Simulation summary

- w-Al₀.₉₁₇In₀.₀₈₃N with a 180° domain wall on (112̄0), armchair-type inversion domain boundary, one disorder realization with 240 sites: r2SCAN on r2SCAN+rVV10 geometries (remark: not checked against measurements) DW energy 275 mJ/m², average domain wall migration barrier per unit area for a one-step advance of a flat wall 314 mJ/m²
- 180° ferroelectric domain wall parallel to (100) in the polar orthorhombic (Pca2_1) phase of ZrO₂, with the tetragonal pattern kept and the polar layers in register, under -1% biaxial strain normal to the polar axis: HSE06 on r2SCAN+rVV10 geometries (remark: not checked against measurements) DW energy 188.4 mJ/m², barrier for the whole wall to move one step, with oxygen staying in its cation tetrahedron 64.5 mJ/m²
- the 180° domain wall on (31-40) in wurtzite ZnO, an IDB* with a kink every 3½ cells, whose step moves those kinks, at -1% biaxial strain across the polar axis: LDA on r2SCAN+rVV10 geometries (remark: not checked against measurements) DW energy 223.5 mJ/m², domain-wall migration barrier per unit area 81.8 mJ/m²
- the 180° domain wall on (10-10) in wurtzite Al0.667Yb0.333N, the zigzag inversion boundary IDB*, one random arrangement of 216 sites: LDA on r2SCAN+rVV10 geometries (remark: not checked against measurements) DW energy 154 mJ/m², average domain wall migration barrier per unit area for a one-step advance of a flat wall 350 mJ/m²
- w-InN with a 180° domain wall on (314̄0), IDB*-type boundary kinked every 3½ cells, advancing by displacement of its kinks, biaxially strained by +2% in the plane normal to the polar axis: HSE06 on r2SCAN+rVV10 geometries (remark: not checked against measurements) DW energy 199.8 mJ/m², domain-wall migration barrier per unit area 80.7 mJ/m²
- w-Al₀.₅₈₃Lu₀.₄₁₇N with a 180° domain wall on (101̄0), IDB*-type inversion domain wall (zigzag), one random occupation of a 216-site cell: HSE06 on r2SCAN+rVV10 geometries (remark: not checked against measurements) DW energy 161 mJ/m², average domain wall migration barrier per unit area for a one-step advance of a flat wall 283 mJ/m²
- 180° ferroelectric domain wall parallel to (100) in the polar orthorhombic (Pca2_1) phase of HfO₂, tetragonal displacement pattern conserved, polar layers translated by 1/2 unit cell, (εa, εb) = (-3%, 0%) perpendicular to P: DFT (PBEsol) (remark: not checked against measurements) DW energy 495.9 mJ/m², barrier for the whole wall to move one step, with oxygen staying in its cation tetrahedron 13.4 mJ/m², polarization change across the domain wall, O staying in its cation tetrahedron 117.0 μC cm⁻²
- w-Ga₀.₇₅₀In₀.₂₅₀N with a 180° domain wall on (101̄0), IDB*-type inversion domain wall (zigzag), one random occupation of a 216-site cell: r2SCAN+rVV10 (remark: not checked against measurements) DW energy 290 mJ/m², average domain wall migration barrier per unit area for a one-step advance of a flat wall 520 mJ/m²